Calculated properties

Formula, Space group, System, Theory, Remark, Result
rhombohedral CuO2Sc, -, -, PBE, doubtful, hole mass (harmonic mean over directions) 0.989 m_e
O4VW, Cmmm, -, SevenNet-0 (machine-learned potential), doubtful: it relaxed to a cell whose proportions differ from the given one's by over 8%, volume 11.5 Å³ per atom
WTiO4, Cmmm, +1% uniaxial strain along [010], PBE, -, volume 11.2 Å³ per atom
SiTi, Cmmm, +3% (001) biaxial strain, LDA, -, lowest optical phonon at the zone centre (negative if imaginary) 142.5 cm⁻¹